First-principles data

formula & system & theory & remark & result \\
\hline
the intermediate in the aqueous oxidation of the Si-H bond of Si(SiH3)(OH)2-H (a cluster model of silicon) by HO2⁻ & 3 further explicit waters, etchant at 1 mol/L, multistep oxidation; at this point: adduct & B3LYP-D4/C-PCM & - & Si-H distance (bond to the leaving group) 1.544 Å \\
reaction Ru(EtCp)(dmpd)(g) + 14 NH3(g) → Ru(s) + 14 HCN(g) + 24 H2(g) & dmpd: 2,4-dimethylpentadienyl & RPBE//rev-vdW-DF2 & this method missed its lab check, putting depositions too far uphill & electronic reaction energy 28.67 eV; reaction free energy with each gas at 1 bar (200 °C) 8.38 eV; reaction free energy with each gas at 1 bar (300 °C) 5.30 eV; reaction free energy with each gas at 1 bar (400 °C) 2.17 eV \\
a-In–Ga–Zn–O with cation ratio In:Ga:Zn = 2:1:1 & In atom (bonded to 5 O; 3.47 Å from the defect) at interstitial H (charge -1; as H on metal; nearest metals In at 1.9 Å, In at 1.9 Å, In at 2.9 Å, Zn at 3.3 Å and Ga at 3.4 Å) & LAK on r2SCAN geometries & such values missed their lab check, which had only other elements; a learned potential made the glass; usually not the lowest form at this charge; the sign means little, as η is near 1 & quadrupole coupling C_Q of ¹¹⁵In -106 MHz \\
bare Mo(110) vs. methylated amorphous SiO2 standing in for SiOCH, σ(Si-CH3) = 2.8 nm⁻², σ(OH) = 1.4 nm⁻² & initial uptake of bis(ethylcyclopentadienyl)ruthenium after the inhibitor bis(dimethylamino)dimethylsilane (100 Pa; a layer with a one-molecule gap in each cell wherever it stays, which leaves SiOCH with none), p_precursor = 10 Pa & transition-state theory on r2SCAN+rVV10 (no better than guessing on published processes) & this method missed its lab check on sticking probabilities; first steps on ideal surfaces, not a film's selectivity; one patch of a glass that a learned potential made; the limits are for a further step that takes 1 s or no time; the slab may have a lower form; this approach missed its lab check on selectivity; uptake on Mo(110) may be too high; uptake on SiOCH may be too high & lower limit of log10 of the uptake rate on Mo(110) over that on SiOCH (150 °C) 18.8; upper limit of log10 of the uptake rate on Mo(110) over that on SiOCH (150 °C) 22.8 \\